Computed values

Crystal & Space group & Case & Method & Lowest zone-centre optic mode frequency (negative when imaginary) [cm^-1] \\
\hline
SnGe & F-43m & +1.5% biaxial strain in the (001) plane & PET-OMAD-S (machine-learned potential) & 221.2 \\